Simulation summary

vapor-phase conversion of GaH(CH₃)₂ and AlH₃ into GaH₂(CH₃) and AlH₂(CH₃) by exchange of ligands / transition-state theory with Eckart tunneling on PBE0-D3(BJ)//ωB97X-D3(BJ) (remark: not checked against measurements; in ωB97M-V at 300 °C it's limited by collisions, so only an upper bound; overstated, as the saddle lies below the reactants) / common logarithm of the high-pressure limiting rate coefficient in cm³ molecule⁻¹ s⁻¹ at 100 °C: -9.3 / common logarithm of the high-pressure limiting rate coefficient in cm³ molecule⁻¹ s⁻¹ at 200 °C: -9.3 / common logarithm of the high-pressure limiting rate coefficient in cm³ molecule⁻¹ s⁻¹ at 300 °C: -9.3 / common logarithm of the high-pressure limiting rate coefficient in cm³ molecule⁻¹ s⁻¹ at 400 °C: -9.3
Si(100)-(2×1), with one F on each dimer atom, surface Si atom (bonded to 3 Si, and to I of the adsorbate; 1.5 Å below the adsorbate-free surface's top heavy atom) beside reacted SiH2I2 (split into FH2ISi (with F from the slab, with no bond to the surface) and I (on Si)), coverage 0.85 per nm² / r²SCAN on r²SCAN+rVV10 geometries (remark: other products may be lower) / Q_Bader of Si (ground state): 0.47 e / final-state Bader charge of Si, including the core-hole charge: -0.95 e
gaseous SiMe2(OSiMe3)2, name: octamethyltrisiloxane / G0W0@ωB97X-D3(BJ)//ωB97X-D3(BJ) (remark: not checked against measurements) / BE of occupied level 18 (levels counted from the highest, degeneracies grouped): 22.0 eV / BE of occupied level 19 (levels counted from the highest, degeneracies grouped): 22.8 eV / BE of occupied level 20 (levels counted from the highest, degeneracies grouped): 23.0 eV / BE of occupied level 21 (levels counted from the highest, degeneracies grouped): 29.7 eV / BE of occupied level 22 (levels counted from the highest, degeneracies grouped): 30.4 eV
gaseous TiH3Cp / ωB97X-D3(BJ) / electric dipole moment: 2.20 D
gaseous RhH(SH)Cl(CO)2 / ωB97X-D3(BJ) / electric dipole moment: 4.33 D
the gas-phase protolysis SiClI(CH3)2 + HI → SiClI2CH3 + CH4 / ωB97X-D3(BJ) / length of the reacting Si–C bond in the first reactant: 1.85 angstrom / Mayer bond order (MBO) of the reactive Si–C bond in the first reactant: 1.17 / Hirshfeld atomic charge on silicon in reactant 1: 0.34 e / length of the reacting H–I bond in the second reactant: 1.61 angstrom / MBO of the reacting H–I bond in reactant 2: 0.99
V_Si near the interface of HfO₂/SiO₂ on Si₀.₇₅Ge₀.₂₅(001) strained to Si, 3.1 Å into the Si0.75Ge0.25 from interface 1, the upper (001) face of Si0.75Ge0.25 against SiO2 / r²SCAN (remark: one site in one model; a metastable level in HSE06; a nearby site is lower; a lower state of another sort isn't counted; the same calculation in HSE06 missed its lab check) / defect transition level (0/-1) above EV of Si₀.₇₅Ge₀.₂₅: 0.22 eV
aluminium nitride, Sc-vacancy pair (Sc_Al–V_Al), charge -1, spin 1, about Cs symmetry, nucleus: N with 4 Al at 1.89 to 1.90 Å, 2.91 Å from the atom with the most spin, mean of 2 alike / r²SCAN on HSE06 geometries (remark: in a test radical the isotropic part was over 25% off the all-electron value) / ¹⁴N isotropic hyperfine coupling constant: 2.09 MHz / ¹⁴N dipolar HFCC A_dip (A∥ = A_iso + 2A_dip): 1.00 MHz